Task: estimate the r2SCAN+U result for Ce3BiO4Cl4 [Pmm2] (remark: the magnetic order is undecided).
Answer: net magnetic moment 0.25 μB/atom

Task: estimate the r2SCAN+U result for La2MnGaO6 [C2/m].
Answer: formation energy -3.02 eV/atom

Task: estimate the r2SCAN result for the lithium manganese tin arsenide Li3Mn2SnAs [P4/nmm].
Answer: net magnetic moment 0.00 μB/atom

Q: What does r2SCAN give for intermetallic HfAuGa [F-43m]?
A: The Bader charge of Au is -1.90 e.